DFT results

Compound & Symmetry & System & Theory & Remark & Result \\
\hline
Si(100)-(2×1) with 0.5 ML OH and 0.5 ML H (one of each on every dimer, OH all on one side of the row) & - & band of the bend of OH bonded to Hf and Si (one mode per cell) at the reacting site before the step O-H* + O-HfCl3* → (O)2HfCl2* + HCl (earlier: HfCl4 binds at O-H and loses Cl as HCl), 1.2 nm² supercell & PBEsol & not checked against measurements; rough, from few k-points & IR intensity per cell summed over both in-plane directions 110 km/mol \\
alpha-quartz GeO2 & - & H–H complex (H_i–H_i), charge +1, spin 1/2, about C1 symmetry, nucleus: Ge with 4 O at 1.74 to 2.19 Å, with the most spin & PBEsol on HSE06 geometries & this charge is never the stable one & e²qQ/h of ⁷³Ge -57.2 MHz; integrated spin magnetization in the atom's Voronoi volume 0.407 electrons \\
AlAs & F-43m & recoiling As atom, bonded to 4 Al, 144-atom cell at 0 K, kicked along [1 0.08 0.09], 55° from pointing at a bonded neighbour, on a line that passes 1.5 Å from the Al atom 4.5 Å ahead, one trajectory after a recoil of 14.3 eV & PBEsol on r2SCAN geometries & not checked against measurements & maximum potential energy along the trajectory relative to the perfect crystal 10.15 eV \\
gas-phase protolysis MoH2(EtCp)2 + N2H4 → MoH2(NH2NH)(EtCp) + EtCpH & - & EtCpH: 1-ethylcyclopentadiene & ωB97X-D3(BJ) & - & molar activation entropy from infinitely separated reactants along the singlet reaction path at 1 bar and 298 K -181.8 J/(mol K); ΔZPVE from the separated reactants to the singlet TS -8.7 kJ/mol \\
OH-terminated α-Al2O3(0001) with terminal and bridging OH densities of 5.1 and 5.1 nm⁻², respectively & - & C atom (bonded to H and 2 C; one of 3 alike) of intact adsorbed pyridine, coverage 0.73 × 10¹⁴ cm⁻² & r2SCAN+rVV10 & a bond of the surface opens & interatomic distance between bonded C and H atoms 1.08 Å; smallest bonded C–C distance 1.38 Å; maximum bond distance r_max(C–C) 1.39 Å; height above the topmost non-hydrogen atom of the adsorbate-free surface 1.9 Å \\
m-HfO2(-111) bearing 2.3 nm⁻² terminal and 2.3 nm⁻² bridging OH, then with F substituted for OH at 3.1 nm⁻² & - & recoil ejection of HfF from the surface, whole HfF group kicked away from the surface along its normal, ligands shared with neighbours included, 6 Hf-O and 1 F-Hf surface bonds, Hf 2.01 Å below the topmost atom, 1.31 nm² slab cell at 0 K & r2SCAN & - & mean length of its Hf-O bonds to the surface before the kick 2.13 Å; d(F–Hf) for the bond to the surface before the kick 2.07 Å; intragroup Hf-F bond length before the kick 2.54 Å; pre-recoil total Bader charge of the fragment 1.89 e; net atomic charge from Bader analysis of the Hf atom about to be kicked 2.67 e; mean Bader charge on the bonded Hf neighbors before the kick 2.66 e \\
aqueous H2O2–HCl oxidation of the Si–H bond of SiH(GeH3)2–H as a molecular model of SiGe & - & 3 additional explicit water molecules, 1 M preassociated etchant, single-step oxidation & LC-ωPBE-D3(BJ)/SMD//B3LYP-D4 & this method missed its lab check; the change with temperature is unreliable & per-bond log10 TST rate (rate in s⁻¹) for 1 M preassociated etchant at T = 80 °C -12.5 \\
amorphous InGaZnO_x (In/Ga/Zn molar ratio 1/1/2) & - & O atom (of a hydroxyl; neighbours Zn at 1.99 Å (which has 4 O), In at 2.27 Å (6 O), In at 2.36 Å (6 O); H at 0.967 Å; 0.97 Å from the defect) at interstitial H (charge +1; as a hydroxyl; nearest metals Zn at 2.4 Å, In at 2.6 Å, In at 2.7 Å, Zn at 2.9 Å and Zn at 3.0 Å), broadening = 1 eV, energy calibrated to expt. ZnO peak & LAK with a full core hole on r2SCAN geometries & not checked against measurements; a learned potential made the glass & oxygen K-edge photoabsorption cross section at peak 1 of 3 1.32 Mb; maximum cross-section σ_max of O K-edge absorption peak 2 of 3 0.79 Mb; σ_abs at the 3rd of 3 O K-edge peaks 0.71 Mb \\
Al(EtCp)(CH3)2 adsorbed on Al-terminated NiAl(100) & - & - & rev-vdW-DF2 & an adsorbate's ring lies on the surface, and has nearly left its metal & adsorption zero-point energy difference, adsorbed minus free state -0.09 eV; net atoms-in-molecules (AIM) charge of the adsorbate -2.85 e; work function change upon adsorption at one adsorbate per 1.49 nm² 0.02 eV; ω_max of the adsorbate (harmonic) 2998 cm-1 \\
H_i near the SiO2/Si(001) interface, biaxially stretched by 1.5% & - & 1.2 Å from interface 1 in a-SiO2, bonded to 1 Si for q = +1 and to 1 H for q = -1 & r2SCAN & one site in one model; one charge is only metastable; includes a wider rearrangement of the stack; its rebonding leaves an atom further out short of a bond; the defect moves or rebonds away from this site; not converged with the cell's size; its depth differs with its charge; the same calculation in HSE06 missed its lab check & thermodynamic transition level ε(+1/-1) relative to the Si valence band maximum 0.73 eV \\
amorphous SiO2 surface with 4.1 OH groups per nm² & - & band of the symmetric C-H stretch of CH3 bonded to O (3 modes per cell) at the reacting site before the step O-H* + O-Hf(OMe)3* → (O)2Hf(OMe)2* + MeOH (earlier: Hf(OMe)4 monomer binds at O-H and loses OMe as MeOH), 1.5 nm² supercell & PBEsol & such values missed their lab check in r2SCAN+rVV10; one small patch, and a learned potential made the glass & mean harmonic wavenumber weighted by IR intensity 2907 cm-1 \\
amorphous Si52N56H16 (a model of Si-rich SiN:H at 13 at.% H concentration) & - & reaction Si-Si + NH3 → Si-NH2 + H-Si of one molecule with one Si-Si bond, bond length 2.37 Å (site chosen for a low product energy), attacked Si bonded to 3 N and 1 Si, leaving Si bonded to 3 N and 1 Si, angles to the bond 98°, 98° and 117° & r2SCAN on r2SCAN+rVV10 geometries & barely checked against measurements; the glass is a bond-switching model; other bonds change too; probably about 0.2 eV too low, to judge by coupled cluster on molecules & E(TS) − E(free molecule) − E(empty glass) 3.34 eV \\